formula, space group, system, method, remark, result
InGa5P6, Pmm2, "Al substituting for Ga (site 1 of 3), 5% Al", DD-PBE0+SOC, "doubtful: differences from other cells or methods may come from unequal k-meshes, smearings or other settings", calculated width of the largest electronic gap close to EF 2.041 eV; calculated ε(lowest unoccupied) − ε(highest occupied) 2.041 eV
Ge3Si7Sn2, Cm, "Ga replacing Ge (Ga(Ge)) (next to 2 Ge and 2 Si), 1 in 9", DFT (r2SCAN), -, ΔE_sub 0.20 eV
Sr3MgC8, Cm, -, hybrid DFT (HSE06), -, volume 17.7 Å3/atom
HfCrRuAl, F-43m, "(110) surface, 11.0 Å film", DFT-PBEsol, -, nearest-neighbor distance averaged over all atoms 2.627 Å; slab thickness d between the centres of the outermost atoms 8.882 Å; minimum nearest-neighbour distance 2.549 Å